DFT results

- AgInS2 in R-3m: SevenNet-l3i5 (machine-learned potential) energy of formation -0.35 eV/atom
- Rb2Co4O7 in C2/m: PBE+U energy of formation -1.34 eV/atom
- ZnBe₃O₃Se in Pm, +1.5% uniaxial strain along [100]: GGA-PBE (remark: doubtful) hole mass (harmonic mean over directions) 0.422 m_e
- LaSb2FeO6 in R3: HSE06 hybrid DFT calculated band gap 2.56 eV
- Mg4Se3Te in P3m1, -0.8% uniaxial strain along [1-100]: GGA-PBEsol lowest optical phonon at the zone centre (negative if imaginary) 32.39 cm⁻¹, mean electronic relative permittivity 5.014, long-wavelength refractive index (mean over directions) 2.239
- Cd₂Cl₃Br in P-6m2: r2SCAN meta-GGA calculated smallest direct gap 1.617 eV
- LaSiGeTaO₈ in I-4m2: r2SCAN meta-GGA (remark: doubtful) mean electron mass 2.34 m_e
- wurtzite aluminum antimonide in P6₃mc: r²SCAN+D3(BJ) calculated band gap 1.40 eV; vs experimental value: AlSb (phase not stated): band gap = 1.6 eV (indirect, conduction minimum near X)